{"compound": "LiNaS2", "space_group": "P3m1", "method": "TASK", "mean electron mass [m_e]": 0.68}
{"compound": "Ba2O6TiZr", "space_group": "Amm2", "method": "DFT-PBE", "mean electron mass [m_e]": 0.75}
{"compound": "Fe2HfO6Sr", "space_group": "R3", "system": "(0001) biaxial strain, ε = +2%", "method": "DFT-PBE", "remark": "doubtful", "mean electron mass [m_e]": 4.39}
{"compound": "LiBiHf2O6", "space_group": "I-42m", "method": "DFT-PBE", "mean electron mass [m_e]": 0.47}
{"compound": "MgSe7Zn6", "space_group": "R3m", "system": "(0001) biaxial strain, ε = -0.8%", "method": "DFT-PBE", "mean electron mass [m_e]": 0.10}
{"compound": "B2PN", "system": "sheet, +0.8% uniaxial strain along a shortest lattice vector", "method": "DFT-PBE", "remark": "doubtful: the differences between the cells may be largely numerical noise or rounding", "mean electron mass [m_e]": 0.56}
{"compound": "AlGaInSb3", "space_group": "Cc", "method": "DFT-PBEsol", "mean electron mass [m_e]": 0.02}
{"compound": "Ga3Sb5Sc2", "space_group": "Imm2", "method": "vdW-DF-C09", "mean electron mass [m_e]": 0.50}
{"compound": "BGa2N4Sc", "space_group": "P3m1", "method": "DFT-PBE", "mean electron mass [m_e]": 0.76}
{"compound": "MgO5Sn2", "space_group": "Cmcm", "system": "at a pressure of 5 GPa", "method": "DFT-PBEsol", "mean electron mass [m_e]": 0.28}
{"compound": "SSe3W2", "system": "isolated sheet, uniaxial strain of +3% in the sheet plane, transverse to the shortest primitive vector", "method": "DFT-r2SCAN", "mean electron mass [m_e]": 0.31}
{"compound": "HfO4Zr", "space_group": "Pmn21", "system": "at a pressure of 20 GPa", "method": "DFT-r2SCAN", "mean electron mass [m_e]": 0.69}